Computed values

Compound  Case  Theory  Remark  Result
bare RuAl (110) substrate  surface Ru atom (bonded to H, 6 Al and 4 Ru; level with the adsorbate-free surface's top heavy atom) beside intact adsorbed AlEt3, surface coverage 1.00 nm⁻²  r2SCAN ΔSCF on r2SCAN+rVV10 geometries  its lab check passed, but had no case like this  ΔEB(Ru 3d5/2) relative to the substrate line -0.02 eV; initial-state contribution to the substrate-referenced ruthenium 3d5/2 binding-energy shift 0.08 eV; Ru 3d5/2 core-level shift from the substrate line (final-state part only) -0.10 eV
O(2×2)/Ru(0001) surface with hcp-site O at 1/4 ML coverage  Ru atom (in C14H17Ru; bonded to 10 C) of the adsorbed product of the step Ru(EtCp)2 → C14H17Ru* + H* (Ru(EtCp)2 dissociates at a C-H bond of an ethyl's CH3), surface coverage 0.99 nm⁻²  r2SCAN ΔSCF on r2SCAN+rVV10 geometries  not checked against measurements; the product may have lower forms; less sure for a transition metal in a compound  core-level Ru 3d5/2 binding-energy shift (relative to Ru bonded to 10 C in gaseous Ru(EtCp)2, after adding the adsorbate-free surface's work function) -0.12 eV; initial-state part of the Ru 3d5/2 shift (relative to Ru bonded to 10 C in gaseous Ru(EtCp)2, after adding the adsorbate-free surface's work function) 1.48 eV; final-state (screening) part of the Ru 3d5/2 shift (relative to Ru bonded to 10 C in gaseous Ru(EtCp)2, after adding the adsorbate-free surface's work function) -1.60 eV
amorphous SiO2 with 4.1 OH per nm²  Ru atom (in a molecule with no bond to the surface; bonded to 10 C) of intact adsorbed (benzene)(1,3-cyclohexadiene)ruthenium, coverage 0.69 per nm²  PBEsol ΔSCF on r2SCAN+rVV10 geometries  not checked against measurements; one small patch, and a learned potential made the glass; the surface is metastable, as it has a lower form; less sure for a transition metal in a compound  core-level Ru 3d5/2 binding-energy shift (relative to Ru bonded to 10 C in gaseous Ru(C6H6)(chd)) 0.16 eV
H/4H-SiC(0001) (1 ML, atop Si)  Ru atom (in H3O4Ru; bonded to 4 O, and to 2 Si and C of the surface) of reacted RuO4 (split into ORu (on C and Si) and 3 × OH (with H from the slab, on Si)), surface coverage 1.02 nm⁻²  HSE06 ΔSCF on r2SCAN+rVV10 geometries  not checked against measurements; other products may be lower; less sure for a transition metal in a compound  Ru 3d5/2 binding energy shift relative to Ru bonded to 4 O in gas-phase RuO4 -10.31 eV
H-terminated Si0.5Ge0.5(100)-(2×1) (one H per dimer atom)  Ru atom (in C12H15Ru; bonded to H and 7 C, and to Si of the surface) of reacted (benzene)(1,3-cyclohexadiene)ruthenium (turned into C12H15Ru (with H from the slab, on Si)), surface coverage 0.82 nm⁻²  HSE06 ΔSCF on r2SCAN+rVV10 geometries  not checked against measurements; one random arrangement of the alloy; other products may be lower; less sure for a transition metal in a compound  core-level Ru 3d5/2 binding-energy shift (relative to Ru bonded to 10 C in gaseous Ru(C6H6)(chd)) -0.68 eV
pristine copper (111) substrate  Ru atom (bonded to 4 O, and to Cu of the surface) of intact adsorbed RuO4, surface coverage 1.14 nm⁻²  PBEsol ΔSCF on r2SCAN+rVV10 geometries  not checked against measurements; less sure for a transition metal in a compound  work-function-corrected Ru 3d5/2 binding energy shift vs. Ru with 4 bonded O neighbours in RuO4 vapour (Φ of the adsorbate-free surface added) -8.53 eV
pristine iridium (111) substrate  Ru atom (in O3Ru; bonded to 3 O, and to Ir of the surface) of reacted RuO4 (split into O3Ru (on Ir) and O (on Ir)), surface coverage 0.98 nm⁻²  r2SCAN ΔSCF on r2SCAN+rVV10 geometries  not checked against measurements; other products may be lower; less sure for a transition metal in a compound  work-function-corrected Ru 3d5/2 binding energy shift vs. Ru with 4 bonded O neighbours in RuO4 vapour (Φ of the adsorbate-free surface added) -8.16 eV; initial-state component of the Ru 3d5/2 XPS chemical shift with respect to Ru coordinated by 4 O in gaseous RuO4, after addition of the adsorbate-free substrate's work function -3.84 eV; screening contribution ΔE_scr to the Ru 3d5/2 XPS shift from Ru with 4 O nearest neighbours in RuO4 vapour, after adding the surface's pre-adsorption work function -4.32 eV